Task: estimate the r²SCAN result for the (100) surface of LaAg2Al2 in P4/nmm (8.8 Å film).
Answer: surface energy per unit area 1.16 J/m2

Q: What does CHGNet 0.3.0 (machine-learned potential) give for the (001) surface of Fe2Co3Pt4 in C2/m (7.5 Å film)?
A: The surface energy per unit area is 1.29 J/m2.

Task: estimate the GGA-PBEsol result for the (100) surface of Ba2InO3Br in P4/nmm (6.4 Å film).
Answer: surface energy per unit area 0.73 J/m2

Q: What does PET-OMat-S (machine-learned potential) give for the (110) surface of CsUAuTe3 in Cmcm (8.4 Å film)?
A: The surface energy per unit area is 0.29 J/m2.

Task: estimate the PET-OMat-S (machine-learned potential) result for the (100) facet of CoAu8 in I4/mmm (thickness t = 17.4 Å) (remark: not the ground state).
Answer: surface energy per unit area 0.92 J/m2

Task: estimate the HSEsol result for the (010) facet of TiCu2 in Cmcm (thickness t = 11.3 Å) (remark: doubtful: it includes the strain energy of another functional's geometry).
Answer: surface energy per unit area 2.02 J/m2

Task: estimate the vdW-DF2 result for the (100) facet of K2CdGeO4 in I-4 (thickness t = 11.8 Å) (remark: doubtful: it includes the strain energy of another functional's geometry).
Answer: surface energy per unit area 0.58 J/m2

Task: estimate the HSE result for the (10-11) surface of Mg4Au2In in R-3m (11.9 Å film) (remark: doubtful: it includes the strain energy of another functional's geometry).
Answer: surface energy per unit area 0.83 J/m2

Task: estimate the HSEsol result for the (100) surface of CaIrCoSi2 in I-4m2 (7.9 Å film) (remark: doubtful: it includes the strain energy of another functional's geometry).
Answer: surface energy per unit area 2.17 J/m2

Task: estimate the r²SCAN result for the (100) facet of PtZn3 in I4/mmm (thickness t = 3.8 Å).
Answer: surface energy per unit area 1.15 J/m2

Task: estimate the GGA-PBEsol result for the (110) facet of NbRu2Al in P4/mmm (thickness t = 4.4 Å).
Answer: surface energy per unit area 2.48 J/m2

Task: estimate the GGA-PBEsol result for the (100) facet of BaSrMgAs2 in Cmc2_1 (thickness t = 6.8 Å).
Answer: surface energy per unit area 0.92 J/m2

Task: estimate the r²SCAN result for the (001) facet of SrMg2Ag in Cmcm (thickness t = 16.9 Å).
Answer: surface energy per unit area 0.78 J/m2

Q: What does GGA-PBEsol give for the (100) facet of Mg2ScSn3 in Cmmm (thickness t = 9.0 Å)?
A: The surface energy per unit area is 0.75 J/m2.

Task: estimate the LDA result for the (010) surface of MgCd4SeTe4 in Cm (9.1 Å film) (remark: doubtful: it includes the strain energy of another functional's geometry).
Answer: surface energy per unit area 0.42 J/m2

Q: What does LDA give for the (100) facet of Y5SiSe5 in C2/m (thickness t = 12.1 Å) (remark: doubtful: it includes the strain energy of another functional's geometry)?
A: The surface energy per unit area is 1.44 J/m2.